Computed values

WGeSi in I4mm; PET-OMat-S (machine-learned potential); atomic volume 15 A^3/atom